- wurtzite CoO(0001) with 5.7 bridging OH per nm² (a model of cobalt's native oxide) versus methylated amorphous SiO2 (a model of SiOCH), with 2.8 Si-CH3 and 1.4 OH per nm², initial uptake of bis(ethylcyclopentadienyl)ruthenium after the inhibitor butanethiol (100 Pa; a layer with a one-molecule gap in each cell wherever it stays), precursor at 10 Pa: transition-state theory on rev-vdW-DF2//r²SCAN+rVV10 (no better than guessing on published processes) (remark: this method missed its lab check on sticking probabilities; first steps on ideal surfaces, not a film's selectivity; one patch of a glass that a learned potential made; the slab may have a lower form; this approach missed its lab check on selectivity; this method nearly closes the oxide's gap; uptake on SiOCH may be too high; uptake on oxidised Co may be too low) log10 of the uptake rate on oxidised Co over that on SiOCH at 250 °C -14.1, log10 of the uptake rate on oxidised Co over that on SiOCH at 350 °C -12.6